First-principles data

When monoclinic SnGe4Si7 (No. 8) is calculated with r²SCAN (remark: doubtful), the mean electron effective mass is 0.37 m_e.